Calculated properties

One impact of a neutral 25 eV Xe atom on initially clean buckled-dimer Si(100)-p(2×2) with 10.2 Cl atoms added per nm² (normal incidence, impact parameter 1.55 Å to Cl (0.7 Å below the top) and 1.81 Å to another Cl (1.9 Å below the top), slab at 0 K, depths below the host's highest atom, negative above it) was studied in r2SCAN molecular dynamics (remark: one trajectory, not a mean), where its net potential-energy increase ΔE_p after 74.1 fs equals 6.96 eV, its net potential-energy increase ΔE_p after 159.6 fs equals 15.47 eV, its net potential-energy increase ΔE_p after 321.6 fs equals 12.98 eV, its net potential-energy increase ΔE_p after 474.6 fs equals 9.15 eV, its net potential-energy increase ΔE_p after 582.6 fs equals 8.07 eV and its net potential-energy increase ΔE_p after 624.6 fs equals 7.60 eV.
Within r2SCAN molecular dynamics, the recoil ejection of HfF from the surface of bare m-HfO2(-111) surface with HF added (3.1 per nm²) (single trajectory, recoil energy 25.49 eV, whole HfF group kicked along the outward surface normal, 5 Hf–O bonds to the surface, group's Hf atom 2.23 Å below the topmost atom, 1.31 nm² cell, 0 K) is found to have a net potential-energy increase ΔE_p after 97.3 fs of 13.35 eV, a net potential-energy increase ΔE_p after 119.8 fs of 13.65 eV, a net potential-energy increase ΔE_p after 143.8 fs of 14.42 eV, a net potential-energy increase ΔE_p after 172.3 fs of 15.47 eV, a net potential-energy increase ΔE_p after 202.3 fs of 17.03 eV and a net potential-energy increase ΔE_p after 239.8 fs of 16.47 eV.